Simulation summary

1. monoclinic Fe<sub>3</sub>Pt<sub>5</sub> (space group Pm): PBEsol average first-shell bond length around the Pt site 2.783 Å
2. monoclinic ordered PdPt<sub>3</sub>Ge<sub>0.5</sub>Si<sub>3.5</sub> (space group Pm), at the lattice parameters of Pd<sub>2</sub>Ni<sub>6</sub>GeSi<sub>7</sub>: PBEsol (remark: doubtful: the result may have an error that comes from the set-up or the analysis) average first-shell bond length around the Pt site 2.516 Å
3. monoclinic PtNi<sub>2</sub>GeSi<sub>2</sub> (space group Pm): PBEsol average first-shell bond length around the Pt site 2.594 Å